Simulation summary

* C3CsN3Ru in Fm-3m, without spin polarization: r2SCAN meta-GGA mass density 3.69 g/cc, E_coh 5.77 eV per atom
* As16Ba7CuFe8O44 in Pm: r2SCAN+U mass density 4.58 g/cc, E_compound − E_competing phases 17 meV atom⁻¹
* Ca2MgO5Ti in Ima2: SCAN mass density 3.47 g/cc
* MgZnSe2 in Pmn21: r2SCAN+rVV10 mass density 4.25 g/cc, E_compound − E_competing phases 25 meV atom⁻¹, E_coh 3.35 eV per atom